First-principles data

| Crystal | Space group | Case | Method | Remark | Equilibrium activation energy for diffusion by the Pd vacancy mechanism, relative to its most stable site (Pd-rich limit) [eV] | Equilibrium activation energy Q for diffusion via Pd vacancies in the Si-rich limit, measured from its lowest-energy site [eV] |
|---|---|---|---|---|---|---|
| Pd2Si | P-62m | dissolved W, rich limits set by the pure elements or spontaneous vacancies, ignoring other compounds | r2SCAN | this method missed its lab check | 3.78 | 1.92 |